Calculated properties

crystal & space group & case & functional & remark & result \\
\hline
2H-molybdenum ditelluride & - & Ag incorporated on the Mo sublattice (Ag$_{Mo}$) & r2SCAN+rVV10 & - & QTAIM charge of the Ag atom with the defect in the +1 charge state 0.03 e; QTAIM charge of the Ag atom with the defect in the 0 charge state 0.04 e; QTAIM charge of the Ag atom with the defect in the -1 charge state 0.07 e; QTAIM charge of the Ag atom with the defect in the -2 charge state 0.04 e \\
arsenic triselenide & #12 & interstitial Ag (Ag$_{i}$) & r2SCAN+rVV10 & - & QTAIM charge of the Ag atom with the defect in the +1 charge state 0.41 e; QTAIM charge of the Ag atom with the defect in the -1 charge state 0.40 e; QTAIM charge of the Ag atom with the defect in the -3 charge state 0.25 e \\
hafnium silicate & #141 & interstitial Ag (Ag$_{i}$) & r2SCAN meta-GGA & - & QTAIM charge of the Ag atom with the defect in the +3 charge state 1.09 e; QTAIM charge of the Ag atom with the defect in the +2 charge state 0.87 e; QTAIM charge of the Ag atom with the defect in the +1 charge state 0.55 e; QTAIM charge of the Ag atom with the defect in the -1 charge state -0.29 e \\
tetragonal lead titanate & - & Ag incorporated on the Pb sublattice (Ag$_{Pb}$) & r2SCAN meta-GGA & - & QTAIM charge of the Ag atom with the defect in the +1 charge state 1.15 e; QTAIM charge of the Ag atom with the defect in the -1 charge state 0.70 e \\
Pb2ZrTiO6 & R3m & interstitial Ag & r2SCAN meta-GGA & this charge state isn't settled & QTAIM charge of the Ag atom with the defect in the +6 charge state 1.07 e; QTAIM charge of the Ag atom with the defect in the +5 charge state 1.06 e; QTAIM charge of the Ag atom with the defect in the +3 charge state 1.03 e; QTAIM charge of the Ag atom with the defect in the +2 charge state 0.75 e; QTAIM charge of the Ag atom with the defect in the +1 charge state 0.46 e; QTAIM charge of the Ag atom with the defect in the -1 charge state -0.07 e \\
boron carbide & #8 & interstitial Ag (Ag$_{i}$) & r2SCAN meta-GGA & the guest may have taken a host atom's site & QTAIM charge of the Ag atom with the defect in the -2 charge state 0.44 e; QTAIM charge of the Ag atom with the defect in the -3 charge state 0.35 e \\
cubic lanthanum oxide & #206 & interstitial Ag (Ag$_{i}$) & r2SCAN meta-GGA & - & QTAIM charge of the Ag atom with the defect in the +2 charge state 0.71 e; QTAIM charge of the Ag atom with the defect in the +1 charge state 0.45 e; QTAIM charge of the Ag atom with the defect in the -1 charge state -0.40 e \\